formula, space group, method, remark, result
triclinic GeSiTe3, "P-1, #2", hybrid DFT (HSE06), -, theoretical band gap Eg 1.58 eV
Cd3Te2S, P3m1, G0W0 with spin-orbit coupling, -, theoretical band gap Eg 0.94 eV
monoclinic Sr2P6O17, "P21, #4", hybrid DFT (HSE06), -, theoretical band gap Eg 7.49 eV
Sr2ErBiO6, P21/c, DFT (r2SCAN), 4f levels left out, theoretical band gap Eg 2.78 eV
NaAgGa2O4, P-3m1, r²SCANh, -, electronic part of the relative permittivity (εel) 4.18; lowest Γ-point optical vibrational wavenumber 61 cm^-1; maximum zone-center phonon frequency with LO-TO splitting 708 cm^-1
B3 zinc(II) oxide, -, TASK, -, theoretical direct–fundamental bandgap difference (TASK) 0.00 eV
monoclinic SmZrF7, "P21, #4", hybrid DFT (HSE06), 4f levels left out, theoretical band gap Eg 8.45 eV
orthorhombic Sr2CaP2, "Cmc21, #36", r²SCAN+rVV10, -, "BTE-calculated LTC along the a axis at 300 K using r2SCAN 2.34 W/(m K); BTE-calculated b-direction phonon thermal conductivity κph at 300 K in r2SCAN 1.74 W/(m K); c-axis κ_lat at 300 K from first-principles Boltzmann transport (r²SCAN) 1.79 W/(m K); κ-weighted median phonon MFP (r2SCAN, BTE, 300 K) 40.5 nm; lattice contribution to the thermal conductivity at 300 K (directional average, single isotope per element, r2SCAN + BTE) 1.96 W/(m K); four-phonon contribution to the total scattering rate of heat-carrying phonons at 300 K (BTE, r2SCAN) 5.0 %"
Cu2ZnSiS4, Pmn21, DFT (r2SCAN), -, compression modulus 87 GPa
TiV3C4, I4/mmm, DFT (r2SCAN), -, mass density 5.62 g/cc; decomposition energy ΔEd (compound minus competing phases) 62 meV atom⁻¹; E_coh 6.78 eV atom⁻¹; D(EF) 0.50 per eV per atom
tetragonal Cs2SnTe5, "I4/mcm, #140", r²SCAN+rVV10, -, "lattice contribution to the thermal conductivity at 300 K, maximized over direction (Boltzmann equation, r2SCAN functional) 0.86 W/(m K)"
ZnCrO4, Cmcm, r²SCAN+rVV10, -, compression modulus 84 GPa